DFT results

- GaP (gallium monophosphide): PBEsol heat of formation -0.41 eV atom⁻¹; vs measured: formation enthalpy = -100.4 kJ/mol (zincblende, 298.15 K)
- V6CN2 (P312): r2SCAN heat of formation -0.95 eV atom⁻¹
- In4PSb3 (R3m): r2SCAN heat of formation -0.23 eV atom⁻¹
- Rh₃Zn (Pm3̄m, cubic): MS0 heat of formation -0.08 eV atom⁻¹
- Ti₂Pd₂Ni₂InAl (P4̄m2, tetragonal): r2SCAN heat of formation -0.57 eV atom⁻¹
- AuAgSe4 (P2/c): r2SCAN heat of formation -0.10 eV atom⁻¹
- MgZrIn6 (P4/mmm): r2SCAN heat of formation -0.16 eV atom⁻¹
- YScIn₂N₄ (Pmm2, orthorhombic): PBEsol heat of formation -0.90 eV atom⁻¹
- AgTl₂GaF₆ (P3̄m1, trigonal): MS2 (remark: doubtful: it includes the strain energy of another functional's geometry) heat of formation -1.80 eV atom⁻¹
- MgCdZnMoO₆ (R3, rhombohedral): PBEsol heat of formation -1.84 eV atom⁻¹
- Pb₅SSe₃Te (R3m, rhombohedral): AM05 (remark: doubtful: it includes the strain energy of another functional's geometry) heat of formation -0.49 eV atom⁻¹
- YScO₃ (yttrium orthoscandate) (P6₃/mmc, hexagonal): BLYP heat of formation -3.82 eV atom⁻¹